DFT results

1. alpha-mercury(I) molybdate: r2SCAN+D4 net magnetic moment μ 0.0 Bohr magnetons per atom
2. BaZn2O3 (space group Cmc21): PBEsol net magnetic moment μ 0.0 Bohr magnetons per atom